Calculations on Ba2Ca3Gd2Te8 (P2) (transition: Curie) with r²SCAN+rVV10 fit to orders yield a Curie-Weiss temperature by the fit to orders of -19 K and a magnon bandwidth by the fit to orders of 2 meV.
Calculations on AgCuGdI$_{5}$ (#9) with r²SCAN yield a density of 5.40 g/cm³, an energy above competing phases of 27 meV/atom and a cohesive energy of 3.05 eV/atom.
Calculations on KVO3 (R-3) with r²SCAN yield a net moment of 0.00 μB per atom.
With derived from G₀W₀@HSE06, we obtain for BN$_{5}$Sr$_{2}$ (#166) (start: HSE06) a widening of HSE06's gap by G0W0 of 1.27 eV.
With r²SCAN, we obtain for cubic double perovskite Ba$_{2}$O$_{6}$ScTa an energy to give off O2 of 11.17 eV per molecule and a mass that the first step gives off as O2 of 8.0 %.
With r²SCAN, we obtain for IrNaO$_{4}$Rb (#13) a largest atomic moment of 0.91 μB, a magnetisation of 0.00 T and a lead of parallel spins over the best other order of -184 meV per magnetic atom.
With r²SCAN, we obtain for C$_{2}$NiTa$_{2}$ (#71) a volume of 10.4 Å³ per atom.
With r²SCAN+rVV10, we obtain for I$_{2}$Sr$_{2}$Te (#166) a volume of 41.9 Å³ per atom.
With r²SCAN, we obtain for Sr4TiRu3O12 (P21/c) a largest atomic moment of 1.12 μB, a magnetisation of 0.29 T, a size of the spin polarisation at Fermi level of 100 % and a lead of parallel spins over the best other order of 46 meV per magnetic atom.
With vdW-DF-cx, we obtain for N$_{2}$PaSr$_{2}$ (#164) an exfoliation energy of 72.0 meV/Å².
With r²SCAN, we obtain for pyrite-type N$_{2}$Si a calculated least direct gap of 6.36 eV.
Calculations on double perovskite Ba$_{2}$NaO$_{6}$Re with HSE06 yield a calculated least direct gap of 3.36 eV.
With PBE, we obtain for BaRhSi (#129) a density of 5.24 g/cm³, an energy above competing phases of -41 meV/atom, a cohesive energy of 4.83 eV/atom and a states at Fermi level of 0.77 per eV per atom.
Calculations on Bi$_{4}$Br$_{2}$Os (#87) with PBE yield a volume of 36.8 Å³ per atom.
With r²SCAN, we obtain for FO$_{9}$P$_{2}$Re$_{2}$ (#5) a bulk modulus of 81 GPa.
With r²SCAN, we obtain for Ni$_{4}$Sn$_{4}$Ti$_{3}$V (#215) an energy of formation of -0.46 eV per atom.